Simulation summary

Formula  Space group  System  Theory  Magnetic moment of Sb [μB]  Relaxation volume [Å³]  Shortest Sb-Ru distance [Å]  Shortest Sb-Si distance [Å]
RuSi  Pm-3m  added Sb atom, having taken the site of one Si, which it pushed off  DFT-r2SCAN  0  34.2  2.62  2.79